Computed values

Calculations on LiCo2O4 in C2/c with HSE06 yield a largest absolute integrated magnetization in any Co atomic sphere of 1.03 μ_B.
With r2SCAN, we obtain for Na2BiPuS4 in P2/m, no. 10 an electron effective mass m* of 25.00 m₀.
Calculations on C26H24Cd2N6O14 in P-1, no. 2 with HSE06 yield a theoretical Eg of 3.1 eV.
With HSE06, we obtain for SbO(SO4) in P-1, no. 2 a theoretical lowest direct bandgap of 3.19 eV, a theoretical band gap with SOC of 3.08 eV and a theoretical direct gap Eg,dir with spin-orbit coupling included of 3.18 eV.
With r2SCAN, we obtain for Mg2ZrAg3 in P4/mmm, no. 123 a principal EFG component Vzz at the Mg site of 0.06 ×10²¹ V/m², a ηQ(Mg) of 0.00, an absolute value of the nuclear quadrupole coupling constant of magnesium of 0.278 MHz, a frequency of the uppermost Mg NQR line of 0.083 MHz, a principal EFG component Vzz at the Zr site of 1.82 ×10²¹ V/m² and a ηQ(Zr) of 0.00.
Calculations on Cs3La(AsO4)2 in P-3m1 with r²SCAN shifted to the HSE06 gap yield an optical absorption edge at 1 μm⁻¹ (direct transitions only) of 6.60 eV, a theoretical excess of the optical onset over the energy gap of 0.71 eV, an optical absorption edge at 10 μm⁻¹ (direct transitions only) of 6.79 eV, a linear absorption coefficient (direct transitions, 589 nm) of 0.00 per μm and an ideal PCE at 0.5 μm absorber thickness (direct transitions only) of 0.0 %.
Calculations on Mg3PtAl3Ge2 in P-62m, no. 189 with r2SCAN yield a volume-normalized absorption cross section of a small nanosphere in water (400–700 nm) of 9.1 μm²/μm³ and a volume-normalized absorption cross section of a small nanosphere in water (700–1350 nm) of 4.2 μm²/μm³.
With r2SCAN, we obtain for Mg3Ni2Ga9 in Immm, no. 71 an absorptive part of the interband relative permittivity at 3 eV of 22 and an absorptive part of the interband relative permittivity at 5 eV of 6.3.
Calculations on Nd3Ag4Sn4 in Immm, no. 71 with r2SCAN yield a plasma energy ħω_p of 2.90 eV, a r.m.s. Fermi speed of 6.29 ×10⁵ m/s, a bulk resistivity × electron mean free path of 38.9 ×10⁻¹⁶ Ω m², a minimum unscreened plasma frequency of 2.15 eV, a maximum plasma frequency of 3.59 eV and a ρλ product along the best axis of 27.4 ×10⁻¹⁶ Ω m².
Calculations on Sc4ZrIr5 in P4/mmm, no. 123 with r2SCAN yield a ⟨V_Bader⟩(Sc) of 9.5 Å^3, a ⟨V_Bader⟩(Zr) of 12.3 Å^3 and a ⟨V_Bader⟩(Ir) of 23.6 Å^3.
Calculations on EuGe2-type CaSi2 with r2SCAN yield a nearest-neighbour Si–Si distance of 2.39 Å and a distance between the nearest calcium and silicon atoms of 3.03 Å.
With r2SCAN, we obtain for Hf4Co2AsP in Pm, no. 6 a reflectance at 450 nm of 43 %, a reflectance at 550 nm of 45 %, a reflectance at 633 nm of 46 % and a reflectance at 650 nm of 47 %.
With r2SCAN, we obtain for Ca2Pt4CuSi3 in P-4m2 a Ca 3d PDOS at EF (states/eV/Ca atom) of 0.39, a Pt 5d PDOS at EF (states/eV/Pt atom) of 0.39, a Cu 3d PDOS at EF (states/eV/Cu atom) of 0.17 and a Si 3p PDOS at EF (states/eV/Si atom) of 0.58.
With r2SCAN, we obtain for YCoB4 in I4/mmm, no. 139 a nearest-neighbour B–B distance of 1.69 Å, a distance between the nearest cobalt and boron atoms of 2.07 Å and a distance between the nearest yttrium and boron atoms of 2.72 Å.
With r²SCAN+rVV10, we obtain for Na2Cd2Se2S in C2/m, no. 12 a mean atomic volume of 26 Å^3/atom.
With r2SCAN, we obtain for Ti6SnN in R-3m, no. 166 a ⟨V_Bader⟩(Ti) of 14.7 Å^3, a ⟨V_Bader⟩(Sn) of 28.1 Å^3 and a ⟨V_Bader⟩(N) of 12.3 Å^3.